r²SCAN run on SbO(PO4) in C2/c, No. 15 finished: net magnetic moment μ = 0.00 μB/atom
r²SCAN run on Ba4Nb2O9 in P63/m, No. 176 finished: net magnetic moment μ = 0.00 μB/atom
r²SCAN+rVV10 run on CsBaBr3 in R3c, No. 161 finished: net magnetic moment μ = 0.00 μB/atom
r²SCAN+rVV10 run on BaAg2Se2 in C2/m finished: net magnetic moment μ = 0.00 μB/atom